Crystal & System & Method & Remark & EB(Ir 4f7/2) (EF = 0, calibrated to one experimental line) [eV] & ΔBE(Ir 4f7/2) vs. the substrate peak [eV] \\
\hline
Ir(111), with a quarter layer of O in fcc hollows (2×2) & surface Ir atom (bonded to O and 9 Ir, and to C of the adsorbate; 1.0 Å below the adsorbate-free surface's top heavy atom) beside the adsorbed product of the step Ru(EtCp)2 → Ru(EtCp)* + EtCp*, coverage 0.98 per nm² & PBEsol ΔSCF on r2SCAN+rVV10 geometries & its lab check passed, but had no case like this; the product may have lower forms & 60.75 & -0.06 \\